PBEsol predicts that Al2Mg (I4_1/amd) (remark: not checked against measurements) has a resistivity–mean free path product for transport along a, constant-λ approximation of 7.16 ×10⁻¹⁶ Ω m², a ρ₀λ product along c (constant mean free path approximation) of 7.98 ×10⁻¹⁶ Ω m² and a direction-averaged ρ₀λ product (constant mean free path approximation) of 7.42 ×10⁻¹⁶ Ω m².